Calculated properties

- SrMg₂Pt (Cmcm), (001) face, outermost layer Mg, subsurface SrPt: r²SCAN surface energy 0.75 J/m²
- Ag₂HgSnTe₃S (Cm), (010) face, outermost layer Te, subsurface Ag: r²SCAN+rVV10 surface energy 0.42 J/m²
- YTaO₄ (P2₁/c), (111̄) face, outermost layer O, subsurface O and O: r²SCAN surface energy 0.86 J/m²
- BaNd₂CoO₅ (Immm), (011) face, outermost layer a half-occupied layer of Ba, subsurface O: r²SCAN+U surface energy 1.05 J/m²
- ScPd₅S (P4/mmm), (100) face, outermost layer a half-occupied layer of ScPd₂, subsurface Pd₃S: r²SCAN surface energy 1.42 J/m²
- LaZn₂AlGe (P4/nmm), (001) face, outermost layer a half-occupied layer of Zn, subsurface Ge: r²SCAN surface energy 1.24 J/m²
- Y₂BiO₂ (I4/mmm), (001) face, outermost layer a half-occupied layer of Bi, subsurface Y: r²SCAN surface energy 1.00 J/m²
- Sb₄(P₂Se₆)₃ (P2₁/c), (001) face, outermost layer Se, subsurface Se: r²SCAN+rVV10 surface energy 0.24 J/m²